Computed values

According to PBEsol ΔSCF on r2SCAN geometries, rhenium on the gallium site in indium gallium zinc oxide (InGaZnO4) [P2/m] (Ga and Zn ordered in rows, charge +4, atom: Zn with 4 O at 1.90 to 2.13 Å, 3.4 Å from the defect) (remark: such values missed their lab check, which had only other elements) has a Zn 2p core-level shift (CLS) referenced to the ideal bulk crystal of 1.52 eV.